We ran DFT (PBE) on tetragonal Ni6FeMn in P4/mmm, #123 (uniaxial [001] strain of +3%, laterally clamped) and found that its electronic density of states near the Fermi level (within about 0.2 eV) is 0.720 states/eV per atom, its spin polarization P close to the Fermi level is -34.47 % and its highest spin moment of any atom is 3.156 μ_B.
When monoclinic ReMoP2Cl2 in Cm, #8 is calculated with DFT (PBE), the electronic density of states near the Fermi level (within about 0.2 eV) is 0.473 states/eV per atom.